Task: estimate the r2SCAN meta-GGA result for tetragonal AgMgLaGe2 [I-4m2].
Answer: absorption of a small sphere in water (400 to 700 nm) 13 μm²/μm³ and absorption of a small sphere in water (700 to 1350 nm) 7.0 μm²/μm³

Task: estimate the r2SCAN meta-GGA result for orthorhombic InAu3La2 [Fmmm].
Answer: absorption of a small sphere in water (400 to 700 nm) 27 μm²/μm³ and absorption of a small sphere in water (700 to 1350 nm) 6.0 μm²/μm³

Task: estimate the r2SCAN meta-GGA result for hexagonal CuEuP [P6_3/mmc].
Answer: absorption of a small sphere in water (400 to 700 nm) 10 μm²/μm³ and absorption of a small sphere in water (700 to 1350 nm) 5.1 μm²/μm³

Q: What does r2SCAN meta-GGA give for tetragonal Zn2AgY5 [I4/mcm]?
A: The absorption of a small sphere in water (400 to 700 nm) is 32 μm²/μm³ and the absorption of a small sphere in water (700 to 1350 nm) is 4.4 μm²/μm³.

Q: What does r2SCAN+rVV10 give for EuSe [Pm-3m]?
A: The absorption of a small sphere in water (400 to 700 nm) is 6.4 μm²/μm³ and the absorption of a small sphere in water (700 to 1350 nm) is 6.8 μm²/μm³.

Task: estimate the r2SCAN meta-GGA result for AuZn13 [C2/m].
Answer: absorption of a small sphere in water (400 to 700 nm) 5.7 μm²/μm³ and absorption of a small sphere in water (700 to 1350 nm) 2.1 μm²/μm³

Task: estimate the r2SCAN meta-GGA result for tetragonal Ga3Zn4Sr [P4/mmm].
Answer: absorption of a small sphere in water (400 to 700 nm) 15 μm²/μm³ and absorption of a small sphere in water (700 to 1350 nm) 5.6 μm²/μm³

Task: estimate the r2SCAN meta-GGA result for orthorhombic Al3Au4Ca2 [Cmce].
Answer: absorption of a small sphere in water (400 to 700 nm) 19 μm²/μm³ and absorption of a small sphere in water (700 to 1350 nm) 3.5 μm²/μm³

Q: What does r2SCAN meta-GGA give for orthorhombic RuScGe [Pnma]?
A: The absorption of a small sphere in water (400 to 700 nm) is 14 μm²/μm³ and the absorption of a small sphere in water (700 to 1350 nm) is 5.3 μm²/μm³.

Q: What does r2SCAN meta-GGA give for orthorhombic Ti5Ge2Sb2 [Cmce]?
A: The absorption of a small sphere in water (400 to 700 nm) is 14 μm²/μm³ and the absorption of a small sphere in water (700 to 1350 nm) is 6.5 μm²/μm³.

Q: What does r2SCAN meta-GGA give for ScPd15Cu4 [P4/mmm]?
A: The absorption of a small sphere in water (400 to 700 nm) is 17 μm²/μm³ and the absorption of a small sphere in water (700 to 1350 nm) is 4.0 μm²/μm³.

Q: What does r2SCAN meta-GGA give for tetragonal Ir3RuLa2Si4 [P-4m2]?
A: The absorption of a small sphere in water (400 to 700 nm) is 15 μm²/μm³ and the absorption of a small sphere in water (700 to 1350 nm) is 7.3 μm²/μm³.

Q: What does r2SCAN meta-GGA give for orthorhombic Au5Pt3 [Cmmm]?
A: The absorption of a small sphere in water (400 to 700 nm) is 19 μm²/μm³ and the absorption of a small sphere in water (700 to 1350 nm) is 4.5 μm²/μm³.

Q: What does r2SCAN+rVV10 give for orthorhombic Y2LaSb3 [Immm]?
A: The absorption of a small sphere in water (400 to 700 nm) is 12 μm²/μm³ and the absorption of a small sphere in water (700 to 1350 nm) is 4.7 μm²/μm³.

Q: What does r2SCAN meta-GGA give for orthorhombic V2NbTi2B6 [Cmmm]?
A: The absorption of a small sphere in water (400 to 700 nm) is 12 μm²/μm³ and the absorption of a small sphere in water (700 to 1350 nm) is 4.8 μm²/μm³.

Q: What does r2SCAN meta-GGA give for orthorhombic Al2InPt2PdZr3 [Amm2]?
A: The absorption of a small sphere in water (400 to 700 nm) is 13 μm²/μm³ and the absorption of a small sphere in water (700 to 1350 nm) is 3.9 μm²/μm³.

Q: What does r2SCAN meta-GGA give for cubic PtFe4Ta [F-43m]?
A: The absorption of a small sphere in water (400 to 700 nm) is 13 μm²/μm³ and the absorption of a small sphere in water (700 to 1350 nm) is 3.8 μm²/μm³.

Q: What does r2SCAN+rVV10 give for tetragonal Bi4Ti [P4/mcc]?
A: The absorption of a small sphere in water (400 to 700 nm) is 11 μm²/μm³ and the absorption of a small sphere in water (700 to 1350 nm) is 4.6 μm²/μm³.

Task: estimate the r2SCAN meta-GGA result for Mn2WGa [Fm-3m].
Answer: absorption of a small sphere in water (400 to 700 nm) 9.2 μm²/μm³ and absorption of a small sphere in water (700 to 1350 nm) 4.6 μm²/μm³

Task: estimate the r2SCAN meta-GGA result for hexagonal BeHfB [P-6m2].
Answer: absorption of a small sphere in water (400 to 700 nm) 29 μm²/μm³ and absorption of a small sphere in water (700 to 1350 nm) 7.1 μm²/μm³

Task: estimate the r2SCAN meta-GGA result for cubic AlNi7 [Fm-3m].
Answer: absorption of a small sphere in water (400 to 700 nm) 16 μm²/μm³ and absorption of a small sphere in water (700 to 1350 nm) 3.6 μm²/μm³

Q: What does r2SCAN meta-GGA give for Zr2TiInO [P4/mmm]?
A: The absorption of a small sphere in water (400 to 700 nm) is 15 μm²/μm³ and the absorption of a small sphere in water (700 to 1350 nm) is 4.8 μm²/μm³.

Q: What does r2SCAN meta-GGA give for monoclinic YCaSr2S4 [P2/m]?
A: The absorption of a small sphere in water (400 to 700 nm) is 2.3 μm²/μm³ and the absorption of a small sphere in water (700 to 1350 nm) is 30 μm²/μm³.

Task: estimate the r2SCAN meta-GGA result for tetragonal Ni5Ti3 [P4/mmm].
Answer: absorption of a small sphere in water (400 to 700 nm) 7.3 μm²/μm³ and absorption of a small sphere in water (700 to 1350 nm) 5.9 μm²/μm³